When neutral Pb on the Sn site (Pb(Sn)) in PbSnO2 (P4/nmm) (32-atom cell) is calculated with PBE+D3(BJ), the theoretical maximum gap around the Fermi energy is 0.535 eV and the theoretical electronic gap between occupied and empty levels is 0.535 eV.